DFT results

## Si dangling bond (backed by two Si and one O) with added S near the interface of SiO2 on Si0.75Ge0.25(001) strained to Si, distance from interface 2 into the Si₀.₇₅Ge₀.₂₅: 0.8 Å
DFT-HSE06 results
remark: one site in one model; shallow levels aren't counted; a lower structure may be missing; the passivant also bonds to other atoms
lowest-energy charge state with the Fermi level at the Si₀.₇₅Ge₀.₂₅ valence band edge: 1 e
favored charge state under n-type-limit conditions, E_F = E_C of Si₀.₇₅Ge₀.₂₅: -1 e